First-principles data

Pt2Te (space group P63/mmc), (11-20) facet, 7.8-Å-thick slab; r2SCAN+SOC; D(E) averaged from about 0.2 eV below to about 0.2 eV above EF: 0.500 states/eV per atom
GaAl2As3 (space group Pmn21); DFT-HSE06; calculated minimum vertical band gap: 2.012 eV
Cd3HgSe2Te2 (space group Pm), Sb substituting for Se (next to 3 Cd and 1 Hg), 1 in 8; DFT-PBEsol (remark: doubtful: the moment doesn't fit the electron count, so bands are partly filled on this k-mesh); total spin magnetic moment of the cell: 0.549 Bohr magnetons; largest local spin magnetic moment μ_spin: 0.105 Bohr magnetons
CaPtGa2 (space group Cmcm), (001) facet, 6.9-Å-thick slab; DFT-HSE06 (remark: doubtful: it includes the strain energy of another functional's geometry); specific surface energy: 1.08 J/m2
W2Pt4Ni3 (space group C2/m), (001) facet, 15.1-Å-thick slab; PET-OMat-S (machine-learned potential); specific surface energy: 2.22 J/m2
Mg2HfZr3N6 (space group C2/m); vdW-DF3-opt2; calculated band gap Eg: 0.00 eV
Sr2Au2Al (space group Fdd2); HSEsol; D(E) averaged from about 0.2 eV below to about 0.2 eV above EF: 0.547 states/eV per atom
TaCoNiAl (space group F-43m), (110) facet, 4.2-Å-thick slab; DFT-r2SCAN; specific surface energy: 2.18 J/m2